mBEEF gives TaMoN in P4/nmm a density of electronic states g(E) within roughly 0.4 eV on either side of the Fermi level of 0.275 states/eV per atom. r2SCAN gives Fe5Pb in P2/m a density of electronic states g(E) within roughly 0.4 eV on either side of the Fermi level of 0.626 states/eV per atom, a near-EF spin polarization of -46.13 % and a largest single-site spin moment (m_max) of 2.803 Bohr magnetons. HSE06 gives Cr substituting for Fe (next to 4 B, 6 Co, 4 Fe and 1 Ni) in Fe3Co4NiB4 in Amm2 (1 in 9) a density of electronic states g(E) within roughly 0.4 eV on either side of the Fermi level of 0.266 states/eV per atom, a near-EF spin polarization of -23.36 %, a M_tot per cell of 42.63 Bohr magnetons and a largest single-site spin moment (m_max) of 2.877 Bohr magnetons. HSE06 predicts that Cr substituting for Pt in A15 V3Pt in Pm-3n (1 in 8) has a density of electronic states g(E) within roughly 0.4 eV on either side of the Fermi level of 0.670 states/eV per atom. r2SCAN+SOC predicts that a Vac_N⁰ center in C3N2Zr5 in R-3m (40-atom cell) has a density of electronic states g(E) within roughly 0.4 eV on either side of the Fermi level of 0.212 states/eV per atom. r2SCAN predicts that a Ga_W center (next to 6 Se) in SSe3TaW in P3m1 (1 in 6) has a density of electronic states g(E) within roughly 0.4 eV on either side of the Fermi level of 0.481 states/eV per atom. SCAN+rVV10 gives a W_Ta center (next to 6 Mo and 2 Ta) in MoTa2 in P-3m1 (1 in 24) a density of electronic states g(E) within roughly 0.4 eV on either side of the Fermi level of 0.918 states/eV per atom. HSE06+D3(BJ) gives an As_S center (site 2 of 2) in Hf2S4Se2Ta in P-3m1 (1 in 16) a density of electronic states g(E) within roughly 0.4 eV on either side of the Fermi level of 0.203 states/eV per atom. HSE06 predicts that a Vac_Cr⁰ center in CrIr5 in Amm2 (36-atom cell) has a density of electronic states g(E) within roughly 0.4 eV on either side of the Fermi level of 0.689 states/eV per atom. PBEsol gives HfZrB4 in P6/mmm a density of electronic states g(E) within roughly 0.4 eV on either side of the Fermi level of 0.092 states/eV per atom. PBEsol gives a Ca_Pd⁰ center (site 1 of 4) in BaCa3Pd8 in P3m1 (36-atom cell) a density of electronic states g(E) within roughly 0.4 eV on either side of the Fermi level of 0.408 states/eV per atom. PBEsol gives Co substituting for Cu (site 2 of 2) in BaCu3O4 in Cmmm (1 in 12) (remark: doubtful: the moment doesn't fit the electron count, so bands are partly filled on this k-mesh) a density of electronic states g(E) within roughly 0.4 eV on either side of the Fermi level of 0.385 states/eV per atom, a near-EF spin polarization of -25.68 %, a M_tot per cell of 4.129 Bohr magnetons and a largest single-site spin moment (m_max) of 1.470 Bohr magnetons. r2SCAN+SOC predicts that ZrRuSi in Cc has a density of electronic states g(E) within roughly 0.4 eV on either side of the Fermi level of 0.379 states/eV per atom. r2SCAN+rVV10 gives a Cu_Pd center (site 3 of 4) in Pd20Te7 in R-3 (1 in 20) a density of electronic states g(E) within roughly 0.4 eV on either side of the Fermi level of 0.425 states/eV per atom. SG4 gives a neutral V vacancy in V3Mo4 in R-3 (28-atom cell) a density of electronic states g(E) within roughly 0.4 eV on either side of the Fermi level of 0.841 states/eV per atom. r2SCAN gives Sn substituting for Ge (site 1 of 2) in Ba4Ge2O in P21/m (1 in 8) a density of electronic states g(E) within roughly 0.4 eV on either side of the Fermi level of 0.289 states/eV per atom. BEEF-vdW gives a Ni_Mg⁰ center (next to 3 Hf, 1 Mg and 12 Ni) in HfMg3Ni8 in Cm (36-atom cell) a density of electronic states g(E) within roughly 0.4 eV on either side of the Fermi level of 0.945 states/eV per atom. WC predicts that an Au_Rh center (site 4 of 4) in Pt4Rh7Ru in P-3m1 (3.57% Au) has a density of electronic states g(E) within roughly 0.4 eV on either side of the Fermi level of 1.459 states/eV per atom. PBEsol predicts that a Vac_Co⁰ center in Al3CoIrNi in Amm2 (24-atom cell) has a density of electronic states g(E) within roughly 0.4 eV on either side of the Fermi level of 0.393 states/eV per atom, a M_tot per cell of 0.000 Bohr magnetons and a largest single-site spin moment (m_max) of 0.000 Bohr magnetons. optB88-vdW gives a Vac_Ba⁰ center in Ag2BaInSe4 in I-42m (32-atom cell) (remark: doubtful: the average over energy may be far from the value at the Fermi level itself, and can even change the other way) a density of electronic states g(E) within roughly 0.4 eV on either side of the Fermi level of 0.411 states/eV per atom. PBEsol gives hcp Ti (remark: doubtful: the average over energy may be far from the value at the Fermi level itself, and can even change the other way) a density of electronic states g(E) within roughly 0.4 eV on either side of the Fermi level of 1.294 states/eV per atom. HSE06 gives a Vac_Y⁰ center in Cu3P2Y in P-1 (24-atom cell) a density of electronic states g(E) within roughly 0.4 eV on either side of the Fermi level of 0.166 states/eV per atom. LDA gives AlIn2Sc3 in P4/mmm a density of electronic states g(E) within roughly 0.4 eV on either side of the Fermi level of 0.804 states/eV per atom. PBEsol gives an O_i⁰ center in Ag2CaSi2 in I4/mmm (25-atom cell) a density of electronic states g(E) within roughly 0.4 eV on either side of the Fermi level of 0.305 states/eV per atom.